Calculated properties

When rhombohedral W6Mn7 [R-3m] is calculated with r2SCAN meta-GGA, the product of resistivity and electron mean free path along the least favourable axis is 29.0 ×10⁻¹⁶ Ω m².
We ran r²SCAN+rVV10 on Zn3Si4O10(OH)2 [P-1] and found that its hole effective mass at 5 degrees from the crystallographic a direction is 2.6 mₑ and its mh* (10° from b*) is 4.7 mₑ.
We ran r²SCAN+rVV10 shifted to the HSE06 gap on monoclinic BaAuScSe3 [P2_1/m] and found that its computed excess of the optical onset over the energy gap is 0.03 eV, its photon energy hν at the 10 per micron onset of direct absorption is 2.59 eV, its α_dir(589 nm) is 4.8 per μm and its ideal PCE at 0.5 μm absorber thickness (direct transitions only) is 23.9 %.
We ran r²SCAN+U on Mn3SnO8 [P2] and found that its volume is 9.8 Å^3/atom.
We ran r²SCAN+rVV10 on orthorhombic TlLaMgTe3 [Cmcm] and found that its electric field gradient Vzz at Mg is -0.88 ×10²¹ V/m², its ηQ(Mg) is 0.07, its magnitude of the Mg quadrupole coupling constant is 4.23 MHz and its highest nuclear quadrupole resonance frequency of magnesium is 1.27 MHz.
When monoclinic KIrCl6 [C2/c] is calculated with r²SCAN+rVV10 shifted to the HSE06 gap, the refractive index at 589 nm nearly normal to the bc plane is 1.68, the refractive index for 589 nm light polarised parallel to the b-axis is 1.88 and the n at 589 nm along the indicatrix axis 5° from the crystallographic c axis is 2.55.
We ran r2SCAN meta-GGA on hexagonal Ni2TiSi [P6_3/mmc] and found that its product of resistivity and electron mean free path along the least favourable axis is 21.8 ×10⁻¹⁶ Ω m².
When orthorhombic CsAg3Cl4 [Cmmm] is calculated with r²SCAN+rVV10, the computed Eg (direct) is 1.48 eV.